Compound & Symmetry & Method & Theoretical electronic band gap [eV] \\
\hline
LaCo$_{2}$F$_{7}$ & P2$_{1}$ & r2SCAN+U & 3.82 \\